Compound & Symmetry & System & Functional & Remark & Result \\
\hline
silanol-terminated SiO$_{2}$ (α-cristobalite, (101) face) with 4.9 single ≡Si–OH sites per nm² & - & Y atom (bonded to 15 C, and to O of the surface) of intact adsorbed YCp3, coverage 0.61 per nm² & PBEsol ΔSCF on r²SCAN+rVV10 geometries & its lab check passed, but had no case like this; its calibration, in a metal, may not carry over; less sure for a transition metal in a compound & Y 3d5/2 XPS binding energy referred to the vacuum level of the surface before adsorption and calibrated to a single measured peak 161.96 eV \\
substitutional N on the O site in amorphous In-Zn-O (In:Zn = 2:1) & - & at an O site originally bonded to Zn at 1.87 Å, In at 2.04 Å, Zn at 2.05 Å, Fermi level at the conduction band minimum, against ½N2 and ½O2 & HISS & a learned potential made the glass; not checked against measurements, and a related check on crystals missed; a single hole may be bound too weakly; one site in one model & E$_{form}$, charge state 0 4.54 eV \\
InGaZnO$_{4}$ (amorphous, 6.9 surface OH per nm²) & - & Mo atom (in ClMoO2; bonded to 2 O and Cl, and to O of the surface) of reacted MoO2Cl2 (split into ClMoO2 (on O) and Cl (on Ga)), coverage 0.86 per nm² & r²SCAN ΔSCF on r²SCAN+rVV10 geometries & its lab check passed, but had no case like this; one small patch, and a learned potential made the glass; the surface is metastable, as it has a lower form; its calibration, in a metal, may not carry over; other products may be lower; less sure, as electrons probably drifted into a level that the hole pulls down; functionals disagree widely; less sure for a transition metal in a compound & Mo 3d5/2 XPS binding energy referred to the vacuum level of the surface before adsorption and calibrated to a single measured peak 237.48 eV \\
otherwise H-covered Si(110) & - & reaction SiH2Cl* + H* → SiH2* + HCl(g) (elimination from an adsorbed fragment; the group's Cl leaves with the other site's H, and its Si atom bonds to that site) at two bonded surface atoms (Si-SiH2Cl and Si-H), 1.25 nm² cell & r²SCAN+rVV10 & - & zero-point energy correction to the activation energy -0.11 eV; change in zero-point energy on reaction to the separated products -0.09 eV \\
isolated neutral Rh–Hg diatomic system & - & lowest electronic state found, positive if the Hg end is positive & scalar-relativistic r²SCAN & - & dipole at 2.6 Å internuclear separation 0.50 D \\
layered hexagonal AlN doped with 16.7 cat% B, held flat & - & clamped to the wurtzite phase's (0001) plane at +3% biaxial strain, one quasi-random Al40B8N48 cell & r²SCAN+rVV10 & - & effective coordination number (ECN) of Al 3.8; average bond length of Al 1.879 angstrom; effective coordination number (ECN) of B 2.8; average bond length of B 1.509 angstrom; effective coordination number (ECN) of N 2.9; average bond length of N 1.741 angstrom \\
hydrogen in-diffusion at Mo(110) & - & 1.8 H atoms/nm², from its most stable site on the surface to that up to 2.15 Å deep, no tunneling & RPBE + harmonic transition-state theory on rescaled rev-vdW-DF2 geometries and vibrations & - & lg(k/s⁻¹) at 200 °C -2.9; lg(k/s⁻¹) at 300 °C -0.1; lg(k/s⁻¹) at 400 °C 1.9 \\
CO adlayer on Si-terminated TaSi$_{2}$(10$\bar{1}$2) & - & 1.53 nm² cell & rev-vdW-DF2 & - & Φ(θ = 5.9 nm⁻²) 5.51 eV; layer-averaged Bader charge of the adsorbates at a surface density of 5.9 nm⁻² -1.06 e; Φ(θ = 9.8 nm⁻²) 5.67 eV; layer-averaged Bader charge of the adsorbates at a surface density of 9.8 nm⁻² -0.51 e; Φ(θ = 13.1 nm⁻²) 5.72 eV; layer-averaged Bader charge of the adsorbates at a surface density of 13.1 nm⁻² -0.58 e \\
gaseous NSi2H6 & - & name: disilylaminyl radical & ωB97X-D3(BJ) & - & smallest silicon-hydrogen bond distance 1.482 angstrom; longest Si–H bond length 1.487 angstrom; d(Si-N) 1.728 angstrom \\
non-crystalline In–Ga–Zn oxide with [In]:[Ga]:[Zn] = 2:1:3 & - & In atom (bonded to 5 O; 2.61 Å from the defect) at an O vacancy holding one H (charge +1; as H on metal; the missing O was bonded to 1 In, 2 Ga and 1 Zn; nearest metals Ga at 1.8 Å, Zn at 2.0 Å, Ga at 2.3 Å, In at 2.6 Å and In at 3.3 Å) & r2SCAN meta-GGA & such values missed their lab check, which had only other elements; a learned potential made the glass & ¹¹⁵In quadrupole coupling C_Q (eQV_zz/h) 255 MHz; EFG asymmetry parameter η 0.72 \\
gas-phase dissociative ionization e⁻ + Te(OH)(OMe) → Te(OMe)⁺ + OH + 2 e⁻ & - & - & r²SCAN-D4//ωB97X-D3(BJ) & not checked against measurements & 0 K thermochemical threshold energy 11.01 eV \\
solid Pd(C10H5F7NO)2 (C10H5F7NO has SMILES [O-]C(=Cc1ccccn1)C(F)(F)C(F)(F)C(F)(F)F) & - & molecular crystal, space group P21/c, 2 formula units per primitive cell & r²SCAN-D4//rev-vdW-DF2 & the same calculation in rev-vdW-DF2 missed its lab check on differences between like compounds & static-lattice sublimation energy 157.7 kJ/mol; sublimation enthalpy at 298 K, estimated as the static lattice energy magnitude minus 2RT 152.8 kJ/mol; dispersion component (D4) of the static energy of sublimation 101.5 kJ/mol \\
eta-AuSn4 & Ccce & r2SCAN structure, axes c < a < b & LAK + Boltzmann transport with a constant mean free path & the same calculation in r2SCAN missed its lab check & weak-field ordinary Hall coefficient at 295 K with the magnetic field along the a axis 0.319 ×10⁻¹⁰ m³/C; 295 K ordinary Hall coeff. (low field, B along b, − for electrons, + for holes) -1.85 ×10⁻¹⁰ m³/C; ordinary Hall resistivity per unit field ρ$_{H}$/B at 295 K for weak B along c (negative for electron-like conduction) -1.25 ×10⁻¹⁰ m³/C; low-field ordinary Hall constant at 295 K, averaged over field directions (positive if hole-like) -0.930 ×10⁻¹⁰ m³/C \\
TiSi$_{2}$ & Cmcm, orthorhombic & free-standing [001] nanowire (d = 0.55 nm), 6 atoms per repeat, as Ti2Si4 & r2SCAN meta-GGA & magnetic here, unlike the bulk, perhaps spuriously & average change in bond distances from the unrelaxed bulk cut to the optimized geometry -0.6 %; maximum transverse internuclear separation d$_{max}$ in the wire 4.1 angstrom \\
β-Ga2O3 & C2/m & Ni on Ga's site, charge 0, spin 1/2, on the Ga site with 6 O at a mean 2.00 Å, about C1 symmetry, nucleus: O with 3 Ga at 1.85 to 2.03 Å and 1 Ni at 2.12 Å, 2.12 Å from the atom with the most spin & r²SCAN on HSE06 geometries & in a test radical the isotropic part was over 25% off the all-electron value & isotropic ¹⁷O hyperfine constant A$_{iso}$ -53.3 MHz; ¹⁷O axial hyperfine parameter b with A∥ = a + 2b -14.0 MHz \\
Lu,Nb co-doped antipolar orthorhombic Pbca HfO$_{2}$ with 6.25% Lu and 6.25% Nb on the cation sites & - & stress-free, one quasi-random Hf28Lu2Nb2O64 cell & r²SCAN+rVV10 & - & mean net Bader charge of Lu 2.22 e; mean net Bader charge of Hf 2.73 e; mean net Bader charge of Nb 2.89 e; mean net Bader charge of O -1.35 e \\